Simulation summary

Within DFT (LDA), a neutral Sn vacancy in Zr4SnPN2 in P-6m2 (32-atom cell, from the pure elements) (remark: doubtful: it includes the strain energy of another functional's geometry) is found to have a formation energy of 2.60 eV.
V(Sr)^{0} (site 6 of 7) in ordered Ba0.0625Sr0.9375 in P4/mmm, #123 (32-atom supercell, Sr-rich conditions) was studied in DFT-PBEsol, where its formation energy equals 1.06 eV.
Within DFT-HSE06, W(Ta)^{0} in TaW2Mo5 in I4/mmm, #139 (32 atoms per supercell, pure elements as reference) (remark: doubtful: it includes the strain energy of another functional's geometry) is found to have a formation energy of 0.57 eV.
Ni(Mg)^{0} (site 1 of 3) in Mg5Ni3O8 in R-3m, #166 (32 atoms per supercell, pure elements as reference) was studied in DFT-HSE06 (remark: doubtful: it includes the strain energy of another functional's geometry), where its formation energy equals 2.67 eV.
Al(Ga)^{0} (site 2 of 2) in ordered IrGa0.75Al0.25 in P4/mmm, #123 (32 atoms per supercell, pure elements as reference) was studied in DFT-PBEsol, where its formation energy equals -1.02 eV.
K(i)^{0} in K2PdNiH6 in P-3m1, #164 (30 atoms per supercell, pure elements as reference) was studied in DFT-PBEsol, where its formation energy equals 0.82 eV.
A neutral Ni vacancy in VNi in P4/nmm (32-atom cell, Ni-rich) was studied in MS-PBEl (remark: doubtful: it includes the strain energy of another functional's geometry), where its formation energy equals 1.91 eV.
V(W)^{0} in CaWO4 in P2/c, #13 (24 atoms per supercell, pure elements as reference) was studied in DFT-r2SCAN, where its formation energy equals 13.51 eV.